Calculated properties

NO_ad on the ruthenium (0001) facet already bearing Cp ligands at a surface density of 1.9 nm⁻², in-plane cell area 1.59 nm² by r2SCAN+rVV10//rev-vdW-DF2 (remark: the same calculation in rev-vdW-DF2 missed its lab check on clean surfaces) → adsorption energy (negative if bound) -3.04 eV
Ga_As near the Al2O3/As-terminated GaAs(001) interface, 1.5 Å into the GaAs from interface 2, the lower As-terminated (001) face of GaAs against Al2O3, at a site bonded to 1 Al + 1 As + 2 Ga by TASK (remark: one site in one model; shallow levels aren't counted; includes a wider rearrangement of the stack) → stable charge with the Fermi level at the VBM of GaAs 1 e, stable charge with the Fermi level at the CBM of GaAs -2 e
Si0.5Ge0.5(100)-(2×1) with one H per dimer atom, etch step H2O2(g) → H2O (near the surface, with no covalent bond to it) + O (on the site's own Ge and its neighbour Si), with the surface's Ge-Si (the named bond) parted (the first reaction of H2O2 near the Ge-Si dimer bond of (*Si)2(*SiH)GeH), near the site: one Si atom starts bonded to H at 1.49, Ge at 2.38, Ge at 2.39, Ge at 2.44 Å, 1.22 nm² cell by RPBE//r2SCAN+rVV10 (remark: not checked against measurements; one random arrangement of the alloy) → adsorption energy before reaction (negative if bound) 0.09 eV, reaction energy (from the separated reactants to the product) -3.91 eV
amorphous In-Ga-Zn oxide (In:Ga:Zn = 2:1:2), Ga atom (bonded to 4 O at 1.81 to 1.88 Å), defect-free, quenched sample 5 by LAK on r2SCAN geometries (remark: such values missed their lab check; a learned potential made the glass) → quadrupole coupling C_Q of ⁷¹Ga -14.8 MHz
BN (F-43m), Zn migration by the interstitial mechanism, path: the lowest for long-range travel, charge 0 by r2SCAN (remark: it may have changed its form; not checked against measurements) → migration barrier at -2% biaxial strain in the (001) plane in the most favourable orientation 4.185 eV
4H-SiC, pair made of a chlorine-on-carbon substitution and antisite carbon on the silicon sublattice, hk pair with h on the C sublattice and k on the Si sublattice, net magnetic moment 0 μB when the charge is +1 and 1 μB when it is 0 by HSE06 (remark: depends on the cell's size) → mass-weighted displacement ΔQ between the charge states (+1/0) 1.49 amu^½ Å, largest displacement of an atom between the charge states (+1/0) 0.26 Å
normal Si–Si bond plus one extra F atom near the interface of SiO2 with strain-relaxed Si0.5Ge0.5(001), 0.7 Å deep in Si0.5Ge0.5, measured from interface 2 by HISS (remark: one site in one model; shallow levels aren't counted; the passivant doesn't stay bonded at the defect) → stable charge with the Fermi level at the VBM of Si0.5Ge0.5 1 e, stable charge with the Fermi level at the CBM of Si0.5Ge0.5 -1 e
[Ge(C6H5O)(OH)5]²⁻ dianion in the aqueous phase, octahedral, singlet, ligand bound by 1 phenolic O; ligand, in any protonation state: phenolate by B3LYP-D4/C-PCM with 12 explicit outer waters → mean bond length from Ge to the ligand's phenolic O 1.952 Å, mean bond length from Ge to hydroxide 1.912 Å, number of hydrogen bonds donated to the outer waters 3, number of hydrogen bonds accepted from the outer waters 10